Simulation summary

[PBE+D3(BJ)] beta-MgCl2, two-dimensional (2D) nanosheet, layer number N = 1: cleavage energy = 0.20 J/m2
[PBE+D3(BJ)] 3R-WS2 (R3m), two-dimensional (2D) nanosheet, layer number N = 1: formation energy = -0.87 eV/atom
[PBE+D3] InGaN2 (P-4m2): volume = 13.8 Å³/atom
[DFT-PBEsol] C54-TiSi2, (010) slab, thickness t = 6.1 Å: surface energy = 2.15 J/m2